Formula, Symmetry, Theory, Shortest interatomic distance involving Cs [Å]
Cs₂Se, "P2₁/c, no. 14", PBE, 3.572